DFT results

[HISS] interstitial O atom in the vicinity of the a-Al₂O₃/a-SiO₂ interface, distance to interface 2 = 0.9 Å, in a-Al₂O₃, CN(Al) = 4 at q = +2, CN(Al) = 4 at q = -2 (remark: one site in one model; a metastable level in HSE06; the glass itself may hold the carrier; the defect moves or rebonds away from this site; not converged with the cell's size; the same calculation in HSE06 missed its lab check): transition level above valence band of amorphous Al2O3 (+1/0) = 0.66 eV